Calculated properties

Bi3SnSb6 (R3m) by r²SCAN+rVV10 => plasma energy along the b direction 3.38 eV, c-axis plasma frequency 2.77 eV, largest principal plasma frequency 3.38 eV